Calculations on Cu4BaAs2 (10-14) (R-3m, no. 166) (top layer Cu, then Cu and As) with DFT (r2SCAN) yield a displacement of surface copper atoms away from the middle of the slab of -0.52 Å.

Calculations on C8HN4O2Rb (001) (P21/c, no. 14) (top layer N, then C) with r2SCAN+rVV10 yield a specific surface energy of 0.20 J m⁻².

With DFT (r2SCAN), we obtain for the neutral O vacancy in BiLa6O12 (R-3, no. 148) (at (0.04, 0.23, 0.4), Wyckoff 18f, μ_O at the O-rich limit) an unrelaxed formation energy E_f of 1.36 eV.

With r2SCAN+rVV10, we obtain for the (011) surface of ZnScInSe3 (Cmcm) (ending in Zn over 2 Se, from the bulk band edges) a conduction band minimum below the vacuum level of 3.53 eV.

Calculations on Gd3BO3S3 (001) (P-1, no. 2) (top layer S, then S and Gd, from the bulk band edges) with DFT (r2SCAN) yield an ionization potential (IP) of 6.58 eV.

Calculations on the S self-interstitial in wurtzite ZnS (defect formation energy minimized over growth conditions) with r2SCAN with HSE06 band edges yield an E_form at the VBM (q = +2) of 1.60 eV, an E_form at the VBM (q = +1) of 1.60 eV, an E_form at the VBM (q = 0) of 2.24 eV, an E_form at the VBM (q = -1) of 5.75 eV and an E_form at the VBM (q = -2) of 8.49 eV.

Calculations on the (100) surface of Ca2RuO4 (Pbca) (ending in O over O and Ca2Ru) with DFT (r2SCAN) yield a displacement of surface oxygen atoms away from the middle of the slab of -0.04 Å.

With r2SCAN+rVV10, we obtain for NiTeSe2 (P21) an E_vac − E_CBM (monolayer) of 4.01 eV, a monolayer thickness t (top to bottom atomic plane) of 2.59 Å, an interlayer spacing in the crystal of 4.22 Å and a minimum interatomic separation between neighbouring layers of 3.29 Å.

With r2SCAN with HSE06 band edges, we obtain for interstitial H in Sn2O(CN2) (Pccn) a zero-phonon line energy E_ZPL for capture of an electron by the defect with charge 0 of 1.42 eV, a dFC (electron capture, initial charge state 0) of 0.76 eV, an avg. phonon energy (e⁻ capture at q = 0) of 56 meV, a lower bound on the electron–phonon coupling strength (Huang–Rhys S) for electron capture at defect charge 0 of 13.5, a classical activation energy for non-radiative electron capture by a centre of charge 0 of 0.15 eV and an emission peak energy for radiative electron capture in charge state 0 of 0.66 eV.

With r2SCAN+rVV10 with HSE06 band edges, we obtain for S on Tl's site in TlBiS2 (R-3m) (in the growth that favours it most) (remark: further charges may be stable) a formation energy with the Fermi level at midgap of 1.30 eV.

Calculations on ordered Hg0.5Cd0.5Te (10-14) (R3m, no. 160) (top layer a half-occupied layer of HgCd, then 2 Te) with r2SCAN+rVV10 yield a mean E_surf of 0.34 J m⁻² and a mean tensile surface stress averaged over in-plane directions of 0.2 N/m.

With DFT (r2SCAN), we obtain for the (001) surface of Pd5AgP (P4/mmm) (ending in 2 Pd over P) a WF of 5.00 eV.

Calculations on a neutral Dy vacancy in monoclinic Dy2O3 (C2/m) (site 4i at 0.14 0 0.49, Dy-rich) with DFT (r2SCAN) yield an E_f of 13.28 eV.

With DFT (r2SCAN), we obtain for the neutral Ge vacancy in B20 RuGe (Ge-rich regime) (remark: ends as Ru on Ge's site beside a vacancy of Ru) an E_f of 2.01 eV.

With hybrid DFT (HSE06), we obtain for SnCsSe3 (100) (P-1, no. 2) (top layer Se, then CsSnSe, from the bulk band edges) an ionization potential (IP) of 5.73 eV.

Calculations on Sn3Ba5 (112) (I4/mcm, no. 140) (top layer 2 Ba, then Ba) with DFT (r2SCAN) yield a WF of 2.01 eV.